Computed values

Crystal & System & Theory & Remark & Result \\
\hline
aqueous cleavage of the Zn-O bond of Zn(OH)(H2O)2-OZn(OH)(H2O)2 (a cluster model of an oxide of In, Ga, Zn or Sn, such as IGZO or ITO) by water (helped by NH3) & hydrolytic pathway, 1 M etchant, 3 added explicit waters & LC-ωPBE-D3(BJ)/SMD//B3LYP-D4 & this method missed its lab check; the change with temperature is unreliable; the metal has fewer neighbors than in many solids, so may react far more easily than its film; the metal may hold too few waters; ωB97M-V's barriers on metals are below measured ones; forms with a further bridge, which can be much lower, were left out & log10 of the per-bond transition state theory rate in s⁻¹ at 80 °C in 1 M etchant 2.5 \\
ethylenediamine-assisted hydrolysis of the Si–O bond in Si(OSiH$_{3}$)(OH)$_{2}$-OSiH$_{3}$ (SiO$_{2}$ cluster model) in aqueous solution & microsolvated by 3 extra waters, 1 mol/L etchant, associative route & r2SCAN-D4/SMD//B3LYP-D4 & this method missed its lab check; the change with temperature is unreliable & log10 of the per-bond transition state theory rate in s⁻¹ at 80 °C in 1 M etchant 4.3 \\
cleavage of the Ge–Ge bond in GeH$_{2}$(GeH$_{3}$)-GeH$_{3}$ (Ge cluster model) by NH$_{3}$ in aqueous solution & 3 additional explicit water molecules, 1 M etchant, direct pathway without adduct formation & PBE0-D3(BJ)/SMD//B3LYP-D4 & this method missed its lab check; the change with temperature is unreliable; ωB97M-V's barriers for Ge and SiGe are far above those from measured etch rates & log10 of the per-bond transition state theory rate in s⁻¹ at 80 °C in 1 M etchant -11.2 \\
breaking of the Si-O bond of Si(OH)$_{3}$-OH with H$_{2}$SO$_{4}$ as the aqueous etchant & 3 extra explicit H2O, [preassociated etchant] = 1 M, associative mechanism & PBE0-D3(BJ)/SMD//B3LYP-D4 & this method missed its lab check; the change with temperature is unreliable & lg(k/s⁻¹) per bond from Eyring theory at 80 °C and c(preassociated etchant) = 1 mol/L 3.8; lg(k/s⁻¹) per bond from Eyring theory at 160 °C and c(preassociated etchant) = 1 mol/L 3.6 \\
the aqueous cleavage of the Si-O bond of Si(OH)2-O in the ring Si(OH)2O(SiH2O)4 (a cluster model of SiO2) by water (helped by H3PO4) & 3 further explicit waters, etchant at 1 mol/L, associative path & LC-ωPBE-D3(BJ)/SMD//B3LYP-D4 & this method missed its lab check; the change with temperature is unreliable & log10 of the per-bond transition state theory rate in s⁻¹ at 80 °C in 1 M etchant -1.3; log10 of the per-bond transition state theory rate in s⁻¹ at 160 °C in 1 M etchant -0.8 \\
cleavage of the Si–Ge bond by aqueous F⁻ in the Si(GeH$_{3}$)$_{2}$(OH)-GeH$_{3}$ cluster model of SiGe & microsolvated by 3 extra waters, 1 mol/L etchant, associative route & PBE0-D3(BJ)/SMD//B3LYP-D4 & this method missed its lab check; the change with temperature is unreliable; ωB97M-V's barriers for Ge and SiGe are far above those from measured etch rates & log10 of the per-bond transition state theory rate in s⁻¹ at 80 °C in 1 M etchant 3.2 \\
wet-etch step in which liquid water breaks the Si-H bond of the silicon model cluster SiH$_{2}$(SiH$_{3}$)-H & direct mechanism in pure water, no adduct, 3 extra explicit H2O & r2SCAN-D4/SMD//B3LYP-D4 & this method missed its lab check; the change with temperature is unreliable & log10 of the Eyring rate constant per bond (s⁻¹) in pure water at 80 °C -5.0; log10 of the Eyring rate constant per bond (s⁻¹) in pure water at 160 °C -3.3 \\
aqueous cleavage of the Sn-O bond of Sn(OH)3-OZn(OH)(H2O)2 (a cluster model of an oxide of In, Ga, Zn or Sn, such as IGZO or ITO) by HF & 3 additional explicit water molecules, 1 M etchant, pathway in which the metal first binds the incoming group & LC-ωPBE-D3(BJ)/SMD//B3LYP-D4 & this method missed its lab check; the change with temperature is unreliable; the metal has fewer neighbors than in many solids, so may react far more easily than its film; the metal may hold too few waters; ωB97M-V's barriers on metals are below measured ones; forms with a further bridge, which can be much lower, were left out & log10 of the per-bond transition state theory rate in s⁻¹ at 80 °C in 1 M etchant 4.5 \\
the aqueous cleavage of the Ge-Si bond of Ge(SiH3)F2-SiH3 (a cluster model of SiGe) by OH⁻ & 3 further explicit waters, etchant at 1 mol/L, associative path & LC-ωPBE-D3(BJ)/SMD//B3LYP-D4 & this method missed its lab check; the change with temperature is unreliable; ωB97M-V's barriers for Ge and SiGe are far above those from measured etch rates & log10 of the per-bond transition state theory rate in s⁻¹ at 80 °C in 1 M etchant -5.5 \\
water attack on Si(OCH$_{2}$CH$_{3}$)$_{3}$-OCH$_{2}$CH$_{3}$ with Si–O bond rupture under aqueous conditions & associative mechanism, in pure water, 3 extra water molecules treated explicitly & PBE0-D3(BJ)/SMD//B3LYP-D4 & this method missed its lab check; the change with temperature is unreliable & log10 of the Eyring rate constant per bond (s⁻¹) in pure water at 80 °C -3.4; log10 of the Eyring rate constant per bond (s⁻¹) in pure water at 160 °C -2.3 \\
aqueous acid attack by H$_{3}$O⁺ on cluster-modeled low-k organosilicate (Si(OSiH$_{3}$)$_{2}$(CH$_{3}$)-OSiH$_{3}$) with hydrolytic Si-O bond rupture & microsolvated by 3 extra waters, 1 mol/L etchant, associative route & r2SCAN-D4/SMD//B3LYP-D4 & this method missed its lab check; the change with temperature is unreliable; probably too high, as the hydronium must stay beside the bond & log10 of the per-bond transition state theory rate in s⁻¹ at 80 °C in 1 M etchant -2.9; log10 of the per-bond transition state theory rate in s⁻¹ at 160 °C in 1 M etchant -1.8 \\
oxidation of the Si-Ge bond in the SiGe cluster model Si(GeH$_{3}$)$_{3}$-GeH$_{3}$ by aqueous peracetic acid & single-step oxidation in 1 M etchant, 3 extra water molecules treated explicitly & PBE0-D3(BJ)/SMD//B3LYP-D4 & this method missed its lab check; the change with temperature is unreliable; ωB97M-V's barriers for Ge and SiGe are far above those from measured etch rates & log10 of the per-bond transition state theory rate in s⁻¹ at 80 °C in 1 M etchant -6.2 \\
aqueous-phase attack of the HF$_{2}$⁻ ion that cleaves the Si–N bond of Si(NH$_{2}$)$_{2}$F-NHSiH$_{3}$ (a cluster representing silicon nitride) & microsolvated by 6 extra waters, 1 mol/L etchant, associative route & LC-ωPBE-D3(BJ)/SMD//B3LYP-D4 & this method missed its lab check; the change with temperature is unreliable; probably overstates the barrier, as another protonated group would leave first; ωB97M-V's Si-N barriers are far below those from measured etch rates & log10 of the per-bond transition state theory rate in s⁻¹ at 80 °C in 1 M etchant 5.4 \\
cleavage of the Ge–Ge bond in Ge(GeH$_{3}$)$_{2}$F-GeH$_{3}$ (Ge cluster model) by HF in aqueous solution & 3 additional explicit water molecules, 1 M etchant, direct pathway without adduct formation & PBE0-D3(BJ)/SMD//B3LYP-D4 & this method missed its lab check; the change with temperature is unreliable; ωB97M-V's barriers for Ge and SiGe are far above those from measured etch rates & log10 of the per-bond transition state theory rate in s⁻¹ at 80 °C in 1 M etchant -11.1 \\
aqueous cleavage of the Si-O bond of Si(OH)3-OH by NH2OH (by its O) & microsolvated by 3 extra waters, 1 mol/L etchant, associative route & ωB97M-V/C-PCM//B3LYP-D4 & this method missed its lab check; the change with temperature is unreliable & log10 of the per-bond transition state theory rate in s⁻¹ at 80 °C in 1 M etchant -0.3 \\
reaction in which aqueous acid, as H$_{3}$O⁺, hydrolyzes the Hf–N bond of a Hf(OH)$_{3}$-NHHf(OH)$_{3}$ cluster mimicking an oxidized hafnium nitride surface & hydrolytic pathway, 1 M etchant, 3 added explicit waters & PBE0-D3(BJ)/SMD//B3LYP-D4 & this method missed its lab check; the change with temperature is unreliable; rough, as its top isn't a saddle; the metal has fewer neighbors than in many solids, so may react far more easily than its film; the metal may hold too few waters; ωB97M-V's barriers on metals are below measured ones; forms with a further bridge, which can be much lower, were left out & log10 of the per-bond transition state theory rate in s⁻¹ at 80 °C in 1 M etchant 5.0; log10 of the per-bond transition state theory rate in s⁻¹ at 160 °C in 1 M etchant 6.6 \\
the aqueous oxidation of the Si-H bond of SiH(GeH3)2-H (a cluster model of SiGe) by peracetic acid & 3 further explicit waters, etchant at 1 mol/L, one-step oxidation & ωB97M-V/C-PCM//B3LYP-D4 & this method missed its lab check; the change with temperature is unreliable; B3LYP-D4 and ωB97M-V disagree, so the saddle may be misplaced; probably too high, as this functional overestimates saddles with a long O-O bond & log10 of the per-bond transition state theory rate in s⁻¹ at 80 °C in 1 M etchant -12.0 \\
aqueous Si(OSiH$_{3}$)(NH$_{2}$)$_{2}$-NHSiH$_{3}$ + HF + H$_{3}$O⁺ reaction (Si–N cleavage, silicon oxynitride cluster model) & 3 extra explicit H2O, [preassociated etchant] = 1 M, associative mechanism & r2SCAN-D4/SMD//B3LYP-D4 & this method missed its lab check; the change with temperature is unreliable; probably overstates the barrier, as another protonated group would leave first; ωB97M-V's Si-N barriers are far below those from measured etch rates & lg(k/s⁻¹) per bond from Eyring theory at 80 °C and c(preassociated etchant) = 1 mol/L 9.5 \\
aqueous cleavage of the Si-H bond of Si(SiH3)3-H (a cluster model of silicon) by HO2⁻ (keeping its O-O bond) & microsolvated by 3 extra waters, 1 mol/L etchant, associative route & ωB97M-V/C-PCM//B3LYP-D4 & this method missed its lab check; the change with temperature is unreliable & log10 of the per-bond transition state theory rate in s⁻¹ at 80 °C in 1 M etchant 0.1 \\
Si–O scission (cluster: Si(OSiH$_{3}$)(CH$_{3}$)$_{2}$-OSiH$_{3}$, model for: low-k OSG, etchant: aq. OH⁻) & microsolvated by 3 extra waters, 1 mol/L etchant, associative route & r2SCAN-D4/SMD//B3LYP-D4 & this method missed its lab check; the change with temperature is unreliable & log10 of the per-bond transition state theory rate in s⁻¹ at 80 °C in 1 M etchant 2.0 \\
the aqueous cleavage of the Ge-H bond of GeH(GeH3)2-H (a cluster model of germanium) by OH⁻ & 6 further explicit waters, etchant at 1 mol/L, direct path with no adduct & LC-ωPBE-D3(BJ)/SMD//B3LYP-D4 & this method missed its lab check; the change with temperature is unreliable; ωB97M-V's barriers for Ge and SiGe are far above those from measured etch rates & log10 of the per-bond transition state theory rate in s⁻¹ at 80 °C in 1 M etchant -6.7 \\
Si–C bond-breaking reaction of Si(OH)$_{3}$-C(SiH$_{3}$)$_{3}$ (a cluster modeling SiC or SiCO) with OH⁻ in water & microsolvated by 3 extra waters, 1 mol/L etchant, associative route & LC-ωPBE-D3(BJ)/SMD//B3LYP-D4 & this method missed its lab check; the change with temperature is unreliable & log10 of the per-bond transition state theory rate in s⁻¹ at 80 °C in 1 M etchant 2.2 \\
Hf–O scission in HfO$_{2}$ by NH$_{2}$OH(aq) (attacking atom: O, cluster model: Hf(OH)$_{3}$-OHf(OH)$_{3}$) & 3 additional explicit water molecules, 1 M etchant, pathway in which the metal first binds the incoming group & ωB97M-V/C-PCM//B3LYP-D4 & this method missed its lab check; the change with temperature is unreliable; the metal has fewer neighbors than in many solids, so may react far more easily than its film; the metal may hold too few waters; ωB97M-V's barriers on metals are below measured ones; forms with a further bridge, which can be much lower, were left out & log10 of the per-bond transition state theory rate in s⁻¹ at 80 °C in 1 M etchant -1.1 \\
HF-mediated Si–N bond breaking with H$_{3}$O⁺ participation in the Si(NH$_{2}$)$_{2}$(OH)-NHSiH$_{3}$ cluster model of SiN_x in aqueous media & 3 extra explicit H2O, [preassociated etchant] = 1 M, associative mechanism & ωB97M-V/C-PCM//B3LYP-D4 & this method missed its lab check; the change with temperature is unreliable; probably overstates the barrier, as another protonated group would leave first; ωB97M-V's Si-N barriers are far below those from measured etch rates & lg(k/s⁻¹) per bond from Eyring theory at 80 °C and c(preassociated etchant) = 1 mol/L 6.6 \\
aqueous cleavage of the Si-H bond of Si-H at a corner of a ten-atom cage cut from silicon and capped with H, as on a (111) face (a cluster model of silicon) by OH⁻ & microsolvated by 3 extra waters, 1 mol/L etchant, associative route & PBE0-D3(BJ)/SMD//B3LYP-D4 & this method missed its lab check; the change with temperature is unreliable & log10 of the per-bond transition state theory rate in s⁻¹ at 80 °C in 1 M etchant -2.5 \\
the aqueous cleavage of the Si-O bond of Si(C3H7)(OH)2-OSiH3 (a cluster model of a low-k film or a silane's monolayer) by HF & 3 further explicit waters, etchant at 1 mol/L, associative path & LC-ωPBE-D3(BJ)/SMD//B3LYP-D4 & this method missed its lab check; the change with temperature is unreliable & log10 of the per-bond transition state theory rate in s⁻¹ at 80 °C in 1 M etchant 1.1 \\
the aqueous cleavage of the Si-O bond of Si(CH3)2(OH)-OSiH3 (a cluster model of a low-k organosilicate) by OH⁻ & 3 further explicit waters, etchant at 1 mol/L, associative path & PBE0-D3(BJ)/SMD//B3LYP-D4 & this method missed its lab check; the change with temperature is unreliable & log10 of the per-bond transition state theory rate in s⁻¹ at 80 °C in 1 M etchant 1.7 \\
aqueous cleavage of the Si-Si bond of SiF-Si under the dimer of a nine-atom cage cut from Si(100) and capped with H (a cluster model of silicon) by water & direct mechanism in pure water, no adduct, 3 extra explicit H2O & r2SCAN-D4/SMD//B3LYP-D4 & this method missed its lab check; the change with temperature is unreliable; a structure keeps a stray imaginary mode; the vibrations don't confirm a saddle; a lower path may exist & log10 of the Eyring rate constant per bond (s⁻¹) in pure water at 80 °C -2.0; log10 of the Eyring rate constant per bond (s⁻¹) in pure water at 160 °C -0.8 \\
Si–C bond-breaking reaction of Si(OH)$_{3}$-CH$_{2}$SiH$_{3}$ (a cluster modeling SiC or SiCO) with OH⁻ in water & 1 further explicit water, etchant at 1 mol/L, associative path & DLPNO-CCSD(T)/CBS//B3LYP-D4 plus ωB97M-V/SMD solvation & this method missed its lab check; the change with temperature is unreliable; with so few waters the separated reactants lie too high, so the etchant seems too reactive & log10 of the per-bond transition state theory rate in s⁻¹ at 80 °C in 1 M etchant -0.3 \\
oxidation of the Ge–S bond in the GeS$_{2}$ cluster model GeH$_{2}$(OH)-SGeH$_{3}$ by H$_{2}$O$_{2}$ in aqueous solution & 3 additional explicit water molecules, 1 M etchant, stepwise oxidation & r2SCAN-D4/SMD//B3LYP-D4 & this method missed its lab check; the change with temperature is unreliable; leaves out a competing branch in which the oxidant splits; B3LYP-D4 and ωB97M-V disagree, so the saddle may be misplaced & log10 of the per-bond transition state theory rate in s⁻¹ at 80 °C in 1 M etchant -2.0 \\
Si(NH$_{2}$)$_{2}$F-N(SiH$_{3}$)$_{2}$ + H2O reaction in aqueous solution (Si–N cleavage, silicon nitride cluster model) & associative mechanism, in pure water, 3 extra water molecules treated explicitly & PBE0-D3(BJ)/SMD//B3LYP-D4 & this method missed its lab check; the change with temperature is unreliable; probably overstates the barrier, as another protonated group would leave first; ωB97M-V's Si-N barriers are far below those from measured etch rates & log10 of the Eyring rate constant per bond (s⁻¹) in pure water at 80 °C 2.8; log10 of the Eyring rate constant per bond (s⁻¹) in pure water at 160 °C 2.5 \\
scission by aqueous OH⁻ of the Ge–N bond in a Ge(OH)$_{3}$-NHGe(OH)$_{3}$ cluster modeling the oxidized surface of germanium nitride & microsolvated by 3 extra waters, 1 mol/L etchant, associative route & ωB97M-V/C-PCM//B3LYP-D4 & this method missed its lab check; the change with temperature is unreliable & log10 of the per-bond transition state theory rate in s⁻¹ at 80 °C in 1 M etchant 8.5 \\